DFT results

When an N vacancy near the Si₃N₄/polar-GaN interfaces (at a depth of 1.4 Å in GaN, measured from interface 1 between its Ga face (0001) and Si₃N₄) is calculated with r²SCAN (remark: one site in one model; shallow levels aren't counted), the most stable defect charge state with the Fermi energy at the valence-band maximum of GaN is 1 e and the thermodynamically stable charge state at EF = E_CBM in GaN is 0.00 e. When a Ga dangling bond (backed by three N) with added SH near the interface of SiO2 on the polar faces of GaN (0.7 Å into the GaN from interface 1, the Ga face, (0001), of GaN against SiO2) is calculated with r²SCAN (remark: one site in one model; shallow levels aren't counted; a lower structure may be missing; the passivant also bonds to other atoms; a nearby site is lower; a lower state of another sort isn't counted; its depth differs with its charge), the most stable defect charge state with the Fermi energy at the valence-band maximum of GaN is 2 e and the thermodynamically stable charge state at EF = E_CBM in GaN is 0.00 e.